According to r2SCAN+SOC, a neutral B interstitial in orthorhombic Ga2Ni2Ba [Cmcm] (supercell of 30 atoms) has a DOS within ~0.4 eV of EF of 0.568 states/eV per atom.
According to LDA, Si on the In site in trigonal Ge2BiInTe5 [P3m1] (sublattice concentration 1/4) has a DOS within ~0.4 eV of EF of 0.272 states/eV per atom.
At the HISS level, Ti substituting for Zr in Zr2Co [I4/mcm] (1 in 16) shows a DOS within ~0.4 eV of EF of 0.681 states/eV per atom.
According to HSE06, Y3SnC [Pm-3m] has a DOS within ~0.4 eV of EF of 0.380 states/eV per atom.
According to HSE06+D3(BJ), monoclinic Sn3TiSAsSe6 [Cm] (near configuration) has a DOS within ~0.4 eV of EF of 0.193 states/eV per atom.
According to MVS, O on the B site in hexagonal Pt3B [P6322] (sublattice concentration 1/6) has a DOS within ~0.4 eV of EF of 0.481 states/eV per atom.
At the vdW-DF2 level, Ni substituting for Al in RuPdGaAl [F-43m] (25% Ni) shows a DOS within ~0.4 eV of EF of 0.652 states/eV per atom.
According to WC, tetragonal CuCo8 [I4/mmm] has a DOS within ~0.4 eV of EF of 1.094 states/eV per atom, a spin polarization ratio near the Fermi energy of -64.97 % and a highest spin magnetic moment among all atomic sites of 1.607 μ_B.
According to optB88-vdW, Au on the Al site in H-phase AlTi2C (sublattice concentration 1/8) has a DOS within ~0.4 eV of EF of 0.502 states/eV per atom.
According to r2SCAN, triclinic Ru7Nb6Ta [P-1] has a DOS within ~0.4 eV of EF of 0.467 states/eV per atom.
According to AM05, the neutral Mn vacancy (site 1 of 4) in trigonal Ru3Mn8Nb [P3m1] (supercell of 36 atoms) has a DOS within ~0.4 eV of EF of 1.237 states/eV per atom.
According to PBEsol, RhNi3Ge4 [Pm] has a DOS within ~0.4 eV of EF of 0.325 states/eV per atom.
At the r2SCAN level, trigonal AlCu2Ni3 [P-3] shows a DOS within ~0.4 eV of EF of 0.812 states/eV per atom.
According to r2SCAN, Hg on the Zn site (next to 8 Hf, 1 Pt and 5 Zn) in tetragonal Zn4PtHf5 [P4/mmm] (sublattice concentration 1/16) has a DOS within ~0.4 eV of EF of 0.538 states/eV per atom.
According to HSE06, In on the Ga site in tetragonal SnGaMg5 [P4/mmm] (sublattice concentration 1/8) (remark: doubtful) has a DOS within ~0.4 eV of EF of 0.237 states/eV per atom.
At the mBEEF level, rhombohedral Ti2Si2MoC5 [R3m] shows a DOS within ~0.4 eV of EF of 0.323 states/eV per atom.